DFT results

- GeSi5N8 (Pm), -3% biaxial strain in the (010) plane: GFN1-xTB (tight binding) average electron effective mass 0.81 m_e
- MnFeSb2O6 (Cm): MACE-MPA-0 (machine-learned potential) (remark: doubtful: it relaxed to a cell whose proportions differ from the given one's by over 8%; without LO-TO splitting) ω_max(Γ) 602 cm-1